DFT results

formula  space group  functional  result
Sr₂PN₃  Cmcm  r2SCAN+SOC  valence-band spin splitting 0.00 meV; VB spin-splitting coefficient α 0.00 eV Å; spin splitting of the conduction band 0.00 meV; k-linear conduction-band spin-splitting coefficient 0.00 eV Å
BiIn₂Se₄  P4/nnc  r2SCAN+rVV10  conduction-band effective mass parallel to the ab plane 0.46 m₀; electron effective mass along [001] 0.25 m₀